crystal  space group  system  theory  remark  result
Pt13Ni3  Amm2  -  HSE06  doubtful: the run may have ended in a false, metastable or unconverged electronic or spin state  DOS near EF (about ±0.4 eV) 0.597 states/eV per atom; spin polarisation near the Fermi level -25.89 %; highest spin moment of any atom 1.375 μ_B
LaPdCuGa  R3m  (11-20) surface, 4.3 Å film  HSE06  -  calculated band gap 0.00 eV
Pb5SnSeTe3S2  Pm, no. 6  -  r2SCAN  -  electron effective mass m* 0.53 mₑ
Ru5Ta2As  Pbam, no. 55  (100) surface, d_slab = 5.4 Å  r2SCAN  -  DOS near EF (about ±0.2 eV) 0.885 states/eV per atom